Calculated properties

When RhAgCuIn (Pmmm) is calculated with LAK (remark: doubtful: it includes the strain energy of another functional's geometry), the ΔE_f is -0.07 eV per atom.